GaCuO (space group C2/m, #12) by r2SCAN -> average volume per atom 11 Å³ per atom
Au2Hf2O5 (space group C2/m) by r2SCAN -> average volume per atom 14 Å³ per atom